surface reaction MoO2F2_ads → MoOF2_ads + O_ads on Mo(110) with 10.7 × 10¹⁴ cm⁻² of preadsorbed Si, 1.12 nm² cell | rev-vdW-DF2 (remark: this method missed its lab check on clean surfaces' barriers; the barrier may be too high, as the path starts above the reactants' lowest state) | energy of the transition state relative to the gas-phase reactant: -1.06 eV
surface reaction CH3CH2I_ads → CH3CHI_ads + H_ads on Ru(0001) with 5.9 × 10¹⁴ cm⁻² of preadsorbed Cl, 1.02 nm² cell | r2SCAN+rVV10//rev-vdW-DF2 (remark: the same calculation in rev-vdW-DF2 missed its lab check on clean surfaces' barriers; the barrier may be too high, as the path starts above the reactants' lowest state; any barrier to entering the layer is left out) | energy of the transition state relative to the gas-phase reactant: -0.35 eV
Ir(Me-amd)(CO)2* → Ir(CH3NC(CH3)NCH2)(CO)2* + H* over Ir(111) at 11.2 preadsorbed Al per nm², 1.61 nm² cell, Me-amd: N,N'-dimethylacetamidinate | r2SCAN+rVV10//rev-vdW-DF2 (remark: the same calculation in rev-vdW-DF2 missed its lab check on clean surfaces' barriers; the barrier may be far too high, as the path may not begin at the reactant's lowest pose; the search may have missed a lower arrangement of the layer; only an estimate, as no saddle converged) | energy of the transition state relative to the gas-phase reactant: -3.10 eV
CH3OH(ad) → CH3O(ad) + H(ad) on Cp/Rh(211) (Cp precoverage 1.7 × 10¹⁴ cm⁻²), 1.78 nm² cell | optB88-vdW//rev-vdW-DF2 (remark: the same calculation in rev-vdW-DF2 missed its lab check on clean surfaces' barriers; the search may have missed a lower arrangement of the layer; any barrier to entering the layer is left out) | energy of the transition state relative to the gas-phase reactant: -0.14 eV